Calculated properties

Formula; System; Theory; Remark; Mean energy of the majority-spin Re d level in the conduction band (above the valence band edge) [eV]; Bottom of the majority-spin Re d level in the conduction band (above the valence band edge) [eV]; Top of the majority-spin Re d level in the conduction band (above the valence band edge) [eV]; Filling of the majority-spin Re d level in the conduction band [%]; Share on Re of the majority-spin Re d level in the conduction band [%]
Re-doped 2H-MoSe2 (P63/mmc, 12.5% of Mo sites substituted, 2.0×10²¹ cm⁻³); neutral dopants periodically arranged in the layered bulk, cell fixed to the undoped r2SCAN+rVV10 one, spin-orbit interaction omitted; TASK on r2SCAN+rVV10 geometries; not checked against measurements; 1.25; 0.800; 1.50; 42; 33
Re-doped 2H-MoS2 (P63/mmc, 12.5% of Mo sites substituted, 2.3×10²¹ cm⁻³); neutral dopants periodically arranged in the layered bulk, cell fixed to the undoped r2SCAN+rVV10 one, spin-orbit interaction omitted; LAK on r2SCAN+rVV10 geometries; not checked against measurements; 1.12; 0.560; 1.31; 42; 33